[VASP (PBE)] C in +3% strained Si(001) in the presence of As (Δμ = −0.1 eV): surface energy γ = 0.519 J/m2, clearing threshold in Δμ = -0.829 eV, average surface stress τ_avg = 1.67 N/m, chemical-potential margin to the nearest phase boundary = 0.66 eV, segregation energy (E_segr) = 0.506 eV